compound, system, method, remark, result
(101) surface of α-cristobalite SiO₂ with a single-silanol density of 4.9 nm⁻², "N atom (in C3H9NSi; bonded to 2 C and Si; accepting an H bond from O) of the adsorbed product of the step O-SiMe2(NMe2)* + H → O-SiMe(NMe2)* + CH4 (earlier: SiMe2(NMe2)2 binds at O-H and loses NMe2 as HNMe2), coverage 0.61 per nm²", r2SCAN on r2SCAN+rVV10 geometries, the product may have lower forms, "ground-state QTAIM charge of N -1.51 e; q_Bader(N) with the core hole (hole charge included) -1.33 e; number of electrons gained by the adsorbate on core-hole formation from Bader analysis, which overestimates the charge transfer 0.14"
beta-Si₃N₄, "interstitial O atom, charge 0", r²SCAN, -, Bader charge of one N atom 3.1 Å from the defect center -2.31 e; mean QTAIM charge q(Si) of 2 atoms 3.2 Å from the centre of the defect 3.08 e; mean QTAIM charge q(N) of 2 atoms 3.3 Å from the centre of the defect -2.31 e
bare AlN(101̄0) surface, "N atom (in C2H6N; bonded to 2 C, and to Al of the surface) of the adsorbed product of the step SiMe3(NMe2) → SiMe3* + NMe2*, coverage 1.08 per nm²", r2SCAN on r2SCAN+rVV10 geometries, the product may have lower forms, "ground-state QTAIM charge of N -1.48 e; q_Bader(N) with the core hole (hole charge included) -1.30 e; number of electrons gained by the adsorbate on core-hole formation from Bader analysis, which overestimates the charge transfer 0.16"
Ru(0001)-(2×2) with 0.25 ML of O in hcp sites, "N atom (in C4H12N2Si; bonded to 2 C and Si) of reacted SiH2(NMe2)2 (split into C4H12N2Si (on O and Ru) and 2 × H (on Ru)), coverage 0.99 per nm²", r2SCAN on r2SCAN+rVV10 geometries, other products may be lower, "ground-state QTAIM charge of N -1.56 e; q_Bader(N) with the core hole (hole charge included) -1.32 e; number of electrons gained by the adsorbate on core-hole formation from Bader analysis, which overestimates the charge transfer 0.50"
"Al₂O₃ (amorphous, 7.2 surface F per nm²)", "N atom (bonded to N) of intact adsorbed N2O, coverage 0.90 per nm²", r2SCAN on r2SCAN+rVV10 geometries, "one small patch, and a learned potential made the glass; the surface is metastable, as it has a lower form; less sure, as electrons probably drifted into a level that the hole pulls down", "q_Bader(N) with the core hole (hole charge included) -0.18 e; number of electrons gained by the adsorbate on core-hole formation from Bader analysis, which overestimates the charge transfer 0.30"
amorphous InGaZnO₄ surface with OH at an areal density of 6.9 nm⁻², "N atom (bonded to 3 Si; accepting an H bond from O) of intact adsorbed trisilylamine, coverage 0.86 per nm²", r2SCAN on r2SCAN+rVV10 geometries, "one small patch, and a learned potential made the glass; the surface is metastable, as it has a lower form; at best metastable, as a reacted form is lower", "ground-state QTAIM charge of N -2.28 e; q_Bader(N) with the core hole (hole charge included) -1.72 e; number of electrons gained by the adsorbate on core-hole formation from Bader analysis, which overestimates the charge transfer 0.14"
bare W(110), "N atom (bonded to H and 2 C, and to W of the surface) of intact adsorbed imidazole, coverage 0.88 per nm²", r2SCAN on r2SCAN+rVV10 geometries, -, "ground-state QTAIM charge of N -1.17 e; q_Bader(N) with the core hole (hole charge included) -1.17 e; number of electrons gained by the adsorbate on core-hole formation from Bader analysis, which overestimates the charge transfer 0.71"
hexagonal GaN, "Ga–P defect pair (Gaᵢ–P_N), charge +1, atom: N with 5 Ga at 1.99 to 2.18 Å, 2.2 Å from the defect", r²SCAN, -, N Bader charge q (ground state) -1.62 e; Bader charge difference Δq of N (defective minus pristine crystal) -0.01 e